{"formula": "In3GaTeS3", "sg": "Pm", "xc": "TM", "remark": "doubtful: it includes the strain energy of another functional's geometry", "formation energy [eV per atom]": -0.46}
{"formula": "Cu₈Al₃", "sg": "C2/m, no. 12", "case": "(100) surface, 4.0 Å thick film", "xc": "DFT-r2SCAN", "surface energy [J/m²]": 1.88}
{"formula": "ZrTiTe₄", "sg": "P2/m, no. 10", "case": "Co-for-Ti substitution, 1/4 substitution", "xc": "PBEsol+DMFT", "largest lasting moment of a d shell in the paramagnet [μB]": 0.106, "largest instantaneous moment of a d shell [μB]": 1.539}
{"formula": "antiferrodistortive STO", "case": "S-for-O substitution (6-fold site), 1/24 substitution", "xc": "DFT (LDA)", "remark": "doubtful: it includes the strain energy of another functional's geometry", "substitution energy [eV]": 4.72}
{"formula": "Sr₂RhPtN", "sg": "P4/mmm, no. 123", "case": "O-for-N substitution, dopant: O, 16.7%", "xc": "vdW-DF3-opt1", "density of states within about 0.4 eV of the Fermi level [states/eV per atom]": 0.358}
{"formula": "KCaClBr2", "sg": "Cmcm", "case": "Sr substituting for K, 1 in 6", "xc": "DFT-r2SCAN", "lattice constant a [Å]": 4.264, "lattice constant b [Å]": 13.90, "lattice constant c [Å]": 10.17, "mean distance from the doped site to its 8 nearest neighbours [Å]": 3.221, "change in volume per atom [%]": -1.721}
{"formula": "Zr₂Nb₂C₃", "sg": "C2/m, no. 12", "case": "(001) surface, 16.0 Å thick film", "xc": "DFT (LDA)", "calculated band gap [eV]": 0.00}
{"formula": "Mg₂GeSiN₄", "sg": "Pmn2₁, no. 31", "case": "(110) surface, 8.4 Å thick film", "xc": "rev-vdW-DF2", "remark": "doubtful: it includes the strain energy of another functional's geometry", "surface energy [J/m²]": 1.77}
{"formula": "La₄AlGa₃", "sg": "C2/m, no. 12", "xc": "PET-OMAD-S (machine-learned potential)", "highest zone-centre vibration of the computed cell [cm⁻¹]": 258.6, "energy of mixing from LaAl and LaGa in the Cmcm structure [meV/atom]": -19.04}
{"formula": "tungstenite (tungsten disulfide)", "sg": "P6₃/mmc, no. 194", "case": "Y-for-W substitution, 1/8 substitution", "xc": "r²SCAN+D3(BJ)", "substitution energy [eV]": 1.02}
{"formula": "MoNi2", "sg": "Cmcm", "case": "(001) surface, 4.2 Å film", "xc": "DFT-PBEsol", "calculated band gap [eV]": 0.00}
{"formula": "SrAu₂Ge₂", "sg": "P4/nmm, no. 129", "case": "(110) surface, 4.4 Å thick film", "xc": "DFT-PBEsol", "work function [eV]": 3.33}
{"formula": "Ti4BN2", "sg": "Cmcm", "case": "S substituting for B, 1 in 6", "xc": "DFT-PBEsol", "density of states within about 0.4 eV of the Fermi level [states/eV per atom]": 0.444}
{"formula": "Hg₂Mo₂O₇", "sg": "P2/c, no. 13", "case": "vanadium-for-Mo substitution, 1/8 substitution", "xc": "DFT-r2SCAN", "remark": "doubtful: the cells may differ in a second way, such as a distortion that only some of them made, so their differences needn't come from the stated change", "lattice constant a [Å]": 5.953, "lattice constant b [Å]": 3.910, "lattice constant c [Å]": 14.25, "change in volume per atom [%]": -4.122}
{"formula": "V3Te4Se2", "sg": "Cm", "xc": "DFT (LDA)", "density of states within about 0.4 eV of the Fermi level [states/eV per atom]": 0.672}
{"formula": "Y₃Sb₂Se", "sg": "P-3m1, no. 164", "case": "S-for-Se substitution, 1/4 substitution", "xc": "DFT-PBEsol", "density of states within about 0.4 eV of the Fermi level [states/eV per atom]": 0.304}
{"formula": "MgSc₃Ru₂", "sg": "P4/mmm, no. 123", "case": "Pt-for-Ru substitution, 1/8 substitution", "xc": "AM05", "density of states within about 0.4 eV of the Fermi level [states/eV per atom]": 0.545}
{"formula": "Hf2GeAs3", "sg": "P-4m2", "case": "neutral As vacancy (5-fold site), 24-atom cell, from the pure elements", "xc": "DFT-HSE06", "remark": "doubtful: it includes the strain energy of another functional's geometry", "formation energy [eV]": 2.31}
{"formula": "LaFeCoB₂", "sg": "I-4m2, no. 119", "case": "neutral La vacancy defect, 25-atom supercell, elemental reference states", "xc": "AM05", "remark": "doubtful: it includes the strain energy of another functional's geometry", "formation energy [eV]": 4.15}
{"formula": "BaSn₂Te₃", "sg": "Pmc2₁, no. 26", "xc": "DFT-HSE06", "calculated smallest direct gap [eV]": 0.939}
{"formula": "Ge₇C", "sg": "P-43m, no. 215", "xc": "PET-OMAD-S (machine-learned potential)", "volume [Å³ per atom]": 19.6}
{"formula": "Na5Cl4Br", "sg": "C2/m", "xc": "TASK", "remark": "doubtful", "hole mass (harmonic mean over directions) [m_e]": 1.931}
{"formula": "BaOsF₆", "sg": "R-3, no. 148", "case": "(11-20) surface, 11.2 Å thick film", "xc": "r²SCAN+D3(BJ)-ATM", "magnetic moment [μB per atom]": 0.25}
{"formula": "NbMoSe3Te", "sg": "Imm2", "xc": "r²SCAN+D3(BJ)", "volume [Å³ per atom]": 22.6}